DFT results

## InGaZnO4 (amorphous, low density, 5.24 g/cm³), 24 In atoms, defect-free, quenched sample 7
r²SCAN results
remark: such values missed their lab check, which had only other elements; a learned potential made the glass
site-averaged absolute value of C_Q for ¹¹⁵In (all In sites): 206 MHz
¹¹⁵In QCC C_Q (mean magnitude over the 4 atoms with an oxygen coordination number of 4): 282 MHz
¹¹⁵In QCC C_Q (mean magnitude over the 14 atoms with an oxygen coordination number of 5): 195 MHz
¹¹⁵In QCC C_Q (mean magnitude over the 6 atoms with an oxygen coordination number of 6): 182 MHz